First-principles data

Task: estimate the optB86b-vdW on r²SCAN geometries result for diffusion of interstitial Cu in W2N (space group #141) (remark: not checked against measurements; the host's order may not be its lowest).
Answer: E_m in the (001) plane 2.43 eV, 3D migration barrier 2.48 eV, E_sol of Cu at the highest saddle point (μ_Cu = E_bulk) 6.39 eV, true interstitial energy above the ground-state configuration on a host lattice site 0.09 eV and E_m for the direct interstitial mechanism, solute never residing on a host site 2.39 eV

Q: What does scalar-relativistic r²SCAN give for an isolated pair of neutral C and Ir atoms (lowest electronic state found, relative to the separate atoms) (remark: not checked against measurements; lacks spin-orbit coupling, which matters here)?
A: The interaction energy at a separation of 1.4 Å is -4.589 eV.

Q: What does ωB97M-V//ωB97X-D3(BJ) give for gaseous AlMe(hfac)⁻ (singlet, anion of: (hexafluoroacetylacetonato)(methyl)aluminium) (remark: a ground state's spin is unsure)?
A: The S–T gap E_triplet − E_singlet (without ZPVE) is 0.35 eV.

Task: estimate the scalar-relativistic Hartree-Fock result for a single gas-phase pair of neutral F and Mo atoms (lowest state found, impact parameter b = 0, vs. E_cm) (remark: not checked against measurements).
Answer: minimum internuclear distance at a collision energy of 1 eV 1.511 angstrom, minimum internuclear distance at a collision energy of 3 eV 1.449 angstrom, minimum internuclear distance at a collision energy of 10 eV 1.309 angstrom, minimum internuclear distance at a collision energy of 30 eV 1.102 angstrom, minimum internuclear distance at a collision energy of 100 eV 0.857 angstrom and minimum internuclear distance at a collision energy of 300 eV 0.660 angstrom

Q: What does LDA give for polar orthorhombic (Pca21) Hf0.5Zr0.5O2 with Gd on 3.12% of the cation sites and Ta on 3.12% of the cation sites (stress-free, one Hf15Zr15GdTaO64 SQS, most favourable unconstrained ferroelectric reversal path identified in a cell of 32 f.u.) (remark: not checked against measurements)?
A: The switching barrier E_b is 43.0 meV per formula unit.

Q: What does r2SCAN give for osbornite (TiN) (crystal structure from r2SCAN)?
A: The product of bulk resistivity and electron mean free path, ρ₀λ, for constant mean free path is 6.01 ×10⁻¹⁶ Ω m².

Task: estimate the ωB97M-V//PBE0-D3(BJ) result for the gas-phase reaction In(NMe2)3 + H2O → In(NMe2)2(OH) + HNMe2 (remark: not checked against measurements).
Answer: heat of reaction at 298 K (ΔH, negative if exothermic) -27.4 kJ mol⁻¹, Gibbs free energy of reaction at 298 K and 1 bar -39 kJ mol⁻¹, Gibbs free energy of reaction at 500 K and 1 bar -48 kJ mol⁻¹ and Gibbs free energy of reaction at 700 K and 1 bar -57 kJ mol⁻¹

Q: What does r²SCAN molecular dynamics give for the recoil ejection of Si(OH) from the surface of Si(111), with one OH on each top Si atom (kick along the outward normal to the group Si(OH) as a whole, which has 3 Si-Si bonds to the surface and whose Si lies 2.15 Å below the highest atom, 1.15 nm² cell at 0 K, one trajectory after a recoil of 7.871 eV)?
A: The restoring force on the Si(OH) group at t = 8.8 fs is 3.36 eV/Å, the restoring force on the Si(OH) group at t = 19.3 fs is 4.67 eV/Å, the restoring force on the Si(OH) group at t = 31.3 fs is 2.98 eV/Å, the restoring force on the Si(OH) group at t = 47.8 fs is 0.92 eV/Å, the restoring force on the Si(OH) group at t = 67.3 fs is 0.92 eV/Å and the restoring force on the Si(OH) group at t = 88.3 fs is 0.49 eV/Å.

Q: What does r²SCAN + T-matrix and Boltzmann transport give for a P substitutional on Al (P_Al) in wurtzite AlN (space group #186) (off-centre P configuration, q = -2, n_def = 1 × 10^20 cm^-3, phonon–electron scattering omitted) (remark: this method missed its lab check on dopants that give free carriers)?
A: The average defect scattering rate of 2 THz phonons from mass contrast alone is 0.0025 ns⁻¹, the average defect scattering rate of 3 THz phonons from mass contrast alone is 0.014 ns⁻¹, the average defect scattering rate of 4 THz phonons from mass contrast alone is 0.047 ns⁻¹, the average defect scattering rate of 6 THz phonons from mass contrast alone is 0.37 ns⁻¹, the average defect scattering rate of 8 THz phonons from mass contrast alone is 2.5 ns⁻¹ and the average defect scattering rate of 12 THz phonons from mass contrast alone is 2.9 ns⁻¹.

Q: What does r2SCAN give for vacant O site in a stack of non-crystalline Al2O3 between Ru(0001) contacts (site in the amorphous Al2O3 film with 3 Al bonds, 5.5 Å from the electrode's outermost plane at interface 2, 10.5×10¹³ cm⁻²) (remark: one site in one model; the charge is unsure)?
A: The charge state at the electrode Fermi level is 2 e.

Task: estimate the HSE06 on r²SCAN geometries result for an O atom (bonded to 2 In and 1 Ga; 3.26 Å from the defect) at interstitial H (charge +1; as a hydroxyl; nearest metals Zn at 2.4 Å, In at 2.6 Å, Ga at 2.6 Å, In at 2.8 Å and In at 3.1 Å) in amorphous 5:1:3 indium-gallium-zinc oxide (remark: such values missed their lab check; a learned potential made the glass).
Answer: ¹⁷O QCC (C_Q) 4.53 MHz

Task: estimate the r²SCAN+rVV10 result for the etch step (*O)SiF3 + COF2(g) → *OCOF + SiF4(g) (COF2 breaking the last Si-O back bond; once the site has reacted with 2 HF) on amorphous SiO2 with a surface OH density of 4.1 nm⁻² (Si center with bond distances of 1.56, 1.57 and 1.57 Å to F and 1.60 Å to O before reaction, 1.60 Å bond cleaved, 1.45 nm² simulation cell) (remark: one patch of a glass that a learned potential made; one site of one small amorphous model; the surface is metastable, as it has a lower form).
Answer: change in zero-point energy from the adsorbed reactant to the transition state -0.02 eV, ΔE_ZPE of the transition state vs. separated reactants 0.01 eV, ΔZPE for reactant adsorption 0.03 eV and zero-point vibrational energy (ZPVE) correction to the reaction energy, with reactants and products at infinite separation 0.01 eV

Q: What does PBE0-D3(BJ)/SMD//B3LYP-D4 with no outer waters give for the aqueous conversion of [Cu(C4H4NO2)(H2O)] (linear, singlet, ligand bound by 1 amide N) to [Cu(C4H4NO2)(H2O)2] (T-shaped, singlet, ligand bound by 1 amide N) (balanced by liquid water; ligand, in any protonation state: succinimidate) (remark: not checked against measurements)?
A: The standard Gibbs free energy change at 25 °C is 4.0 kJ mol⁻¹.

Q: What does PBEsol on HSE06 geometries give for a F substitutional on O (F_O) in HfZrO4 (space group #7) (polar orthorhombic phase, Hf and Zr in alternate (001) planes, charge 0, spin 1/2, on the O site with 1 Hf and 2 Zr at a mean 2.11 Å, about C1 symmetry, nucleus: Hf with 7 O at 2.04 to 2.27 Å, 3.49 Å from the atom with the most spin) (remark: hardly checked against measurements for such a metal; the isotropic part lacks core polarization)?
A: The isotropic hyperfine coupling constant of ¹⁷⁷Hf is 3.70 MHz and the dipolar ¹⁷⁷Hf hyperfine coupling constant T (A∥ = a_iso + 2T) is -0.43 MHz.

Task: estimate the r2SCAN result for B in an interstitial position (B_i) in ZrSiO4 (space group #141) (ground-state configuration along the migration path) (remark: not checked against measurements).
Answer: min eig(P_ij), elastic dipole tensor, q = +3, E_F − E_VBM = 0 (positive for expansion) 2.9 eV, elastic dipole P_mid (intermediate eigenvalue, positive for outward expansion of the crystal), charge +3, E_F = VBM 8.4 eV and largest eigenvalue of the defect force-dipole tensor at charge +3, with the Fermi level at the valence band edge (positive when the defect expands the lattice) 12.1 eV

Task: estimate the ωB97M-V//ωB97X-D3(BJ) result for the gas-phase dissociative ionization e⁻ + Cu(nacnac)(NH3) → Cu(NH3)⁺ + nacnac + 2 e⁻ (nacnac: N,N'-dimethyl-2,4-pentanediiminato) (remark: not checked against measurements).
Answer: minimum energy thermochemically required for the reaction at 0 K 9.41 eV

Task: estimate the HSE06 result for Hf0.75Zr0.25O2 in the tetragonal P42/nmc structure with Ga replacing 6.25% of the cations, charge-balanced by vacancies on 1.56% of the O sites (fully relaxed, single Hf23Zr7Ga2O63 SQS) (remark: not checked against measurements; the tetragonal cell is distorted, and is tetragonal only on average).
Answer: pseudocubic lattice parameter, shortest axis 5.071 angstrom, intermediate edge length of the pseudocubic cell 5.086 angstrom and pseudocubic long-axis length 5.193 angstrom

Q: What does r²SCAN+rVV10 give for Cl-covered InP(110) at a coverage of 4.1 Cl atoms/nm², starting from the clean surface (1.47 nm² supercell) (remark: a rebuilt layer, which a real surface needn't reach; from a provisional projection)?
A: The average ICOHP of uncleaved indium–phosphorus back bonds before the surface is modified (raised surface In with 2 added Cl attached) is -5.07 eV and the average ICOHP of the intact In–P back bonds after modification for a lifted surface In atom bonded to 2 added Cl is -4.34 eV.

Q: What does HSE06 (relaxed in HSE06) give for O_i in a-InGaZnO4 (at a site where it rests at charge 0 as a peroxide ion, with O bonded to In at 2.15 Å, Ga at 2.20 Å, In at 2.30 Å, and O bonded to Ga at 1.95 Å, Zn at 2.13 Å) (remark: a learned potential made the glass; not checked against measurements, and a related check on crystals missed; the RPA puts such levels lower in energy; one site in one model; includes a lasting rearrangement of the glass)?
A: The (2-/0) thermodynamic transition level below the conduction band edge is 0.74 eV.

Q: What does r²SCAN+rVV10 give for the reaction N-H* + PH3 → N-PH2* + H2 on a-Si2N2O surface with 1.7 NH2 nm⁻², 3.4 OH nm⁻² and 3.4 NH nm⁻² (surface cell area 1.18 nm²) (remark: this method missed its lab check on barriers; its edge-sharing tetrahedra may be unusually reactive; one patch of a glass that a learned potential made; the slab has a lower form)?
A: The barrier height measured from the adsorbed state is 2.38 eV and the TS energy relative to separated reactants is 2.04 eV.

Q: What does RPBE//rev-vdW-DF2 give for CH2C(CH)CH2 on Mo/N-terminated β-Mo2N(001) (remark: the same calculation in rev-vdW-DF2 missed its lab check; the program warned about an electronic state)?
A: The formation energy relative to CH4(g) and H2(g) is 3.97 eV.

Q: What does PBE0-D3(BJ)//ωB97X-D3(BJ) give for the gas-phase dissociative ionization e⁻ + CHFClBr → CFClBr + H⁺ + 2 e⁻?
A: The minimum energy thermochemically required for the reaction at 0 K is 17.56 eV.

Task: estimate the ωB97M-V//ωB97X-D3(BJ) result for gaseous NH2⁻ (anion of: amino radical).
Answer: multiplicity of the most stable spin state 1

Task: estimate the B2GP-PLYP-D3(BJ)//ωB97X-D3(BJ) result for the gas-phase dissociative ionization e⁻ + SnH2(OMe)2 → SnH(OMe)2⁺ + H + 2 e⁻ (remark: not checked against measurements).
Answer: minimum energy thermochemically required for the reaction at 0 K 10.27 eV